According to SevenNet-l3i5 (machine-learned potential), tetragonal BaPbSn<sub>2</sub>O<sub>6</sub> (P4/mmm) has a lowest ω<sub>opt</sub>(Γ) (< 0 if imaginary) of -81.45 cm⁻¹.
At the DFT-PBEsol level, GeSiO4 (F-43m) shows a lowest ω<sub>opt</sub>(Γ) (< 0 if imaginary) of -126.8 cm⁻¹.
At the PET-MAD-S 1.6 (machine-learned potential) level, orthorhombic HfTaV<sub>2</sub>Si<sub>4</sub> (Pmmm) shows a lowest ω<sub>opt</sub>(Γ) (< 0 if imaginary) of -98.07 cm⁻¹.
According to optB86b-vdW, galena (PbS) (Fm-3m) (+0.75% biaxial strain in the (001) plane) has a lowest ω<sub>opt</sub>(Γ) (< 0 if imaginary) of 56.53 cm⁻¹.
At the DFT (LDA) level, Sn3S2Te (P-3m1) (on the lattice of Pb3S2Te) shows a lowest ω<sub>opt</sub>(Γ) (< 0 if imaginary) of -81.60 cm⁻¹.
According to DFT-PBE, hexagonal WC (P-6m2) ((0001) plane strained biaxially by -3%) has a lowest ω<sub>opt</sub>(Γ) (< 0 if imaginary) of 604.9 cm⁻¹.
At the DFT-PBEsol level, GaAlP2 (Pmc21) shows a lowest ω<sub>opt</sub>(Γ) (< 0 if imaginary) of 72.83 cm⁻¹.
At the PET-OMat-S (machine-learned potential) level, W2PtSi5 (P4/mmm) shows a lowest ω<sub>opt</sub>(Γ) (< 0 if imaginary) of -109.8 cm⁻¹.
At the DFT (LDA) level, orthorhombic TiSi (Cmmm) (-0.8% [001] uniaxial strain) shows a lowest ω<sub>opt</sub>(Γ) (< 0 if imaginary) of 134.0 cm⁻¹.
At the DFT-PBE level, HfNbO4 (Pmmn) shows a lowest ω<sub>opt</sub>(Γ) (< 0 if imaginary) of -314.8 cm⁻¹.
According to DFT-PBE, GeHfO4 (Cmmm) has a lowest ω<sub>opt</sub>(Γ) (< 0 if imaginary) of 138.1 cm⁻¹ and an orientationally averaged electronic relative permittivity ε<sub>r</sub>,∞ of 4.709.
At the DFT-PBE level, orthorhombic CsO (Immm) (under an applied pressure of 1 GPa) shows a lowest ω<sub>opt</sub>(Γ) (< 0 if imaginary) of 67.46 cm⁻¹.
At the PET-OMAD-S (machine-learned potential) level, YTaS2 (R-3m) shows a lowest ω<sub>opt</sub>(Γ) (< 0 if imaginary) of -52.20 cm⁻¹.
At the DFT-r2SCAN level, cubic SrHfO<sub>3</sub> (Pm-3m) shows a lowest ω<sub>opt</sub>(Γ) (< 0 if imaginary) of 43.85 cm⁻¹.
According to DFT-PBE, LiNbO3-type LiTaO<sub>3</sub> ((0001) plane strained biaxially by +2.25%) has a lowest ω<sub>opt</sub>(Γ) (< 0 if imaginary) of 120.8 cm⁻¹.
At the PET-OMAD-S+D3(BJ) (machine-learned potential) level, ZrPCl (P3m1) (-2.4% biaxial strain in the (0001) plane) shows a lowest ω<sub>opt</sub>(Γ) (< 0 if imaginary) of 150.5 cm⁻¹.
According to DFT-r2SCAN, tetragonal Ti<sub>2</sub>Ag (I4/mmm) has a lowest ω<sub>opt</sub>(Γ) (< 0 if imaginary) of 128.9 cm⁻¹.
According to MACE-MPA-0 (machine-learned potential), trigonal HfZrGeO<sub>6</sub> (P3m1) has a lowest ω<sub>opt</sub>(Γ) (< 0 if imaginary) of -108.7 cm⁻¹.
According to PET-OMat-S (machine-learned potential), trigonal Zr<sub>4</sub>Sn<sub>2</sub>CN (P-3m1) has a lowest ω<sub>opt</sub>(Γ) (< 0 if imaginary) of 66.30 cm⁻¹.
At the MACE-MPA-0 (machine-learned potential) level, trigonal YScFe<sub>2</sub>O<sub>6</sub> (P-3m1) shows a lowest ω<sub>opt</sub>(Γ) (< 0 if imaginary) of 94.63 cm⁻¹.
According to PET-OMAD-S (machine-learned potential), hexagonal NbP (P-6m2) ((10-10) plane strained biaxially by -2.25%) has a lowest ω<sub>opt</sub>(Γ) (< 0 if imaginary) of 379.1 cm⁻¹.
At the DFT-PBE level, tetragonal RhNiAl<sub>2</sub> (P4/mmm) (under an applied pressure of 1.5 GPa) shows a lowest ω<sub>opt</sub>(Γ) (< 0 if imaginary) of 148.3 cm⁻¹.
According to SevenNet-0 (machine-learned potential), tetragonal HfNbCN (P4/mmm) ((001) plane strained biaxially by +1.5%) has a lowest ω<sub>opt</sub>(Γ) (< 0 if imaginary) of 83.39 cm⁻¹.
At the SevenNet-l3i5 (machine-learned potential) level, PtAgCuIn (Pmmm) shows a lowest ω<sub>opt</sub>(Γ) (< 0 if imaginary) of 72.01 cm⁻¹.